MgCd3Se4 (space group P-43m) by r²SCAN with spin–orbit coupling → undoped Seebeck coefficient (900 K) -608 μV/K